First-principles data

crystal  symmetry  functional  remark  E_f [eV per atom]
AgWP₂S₆  P2/c  LDA  doubtful: it includes the strain energy of another functional's geometry  -0.4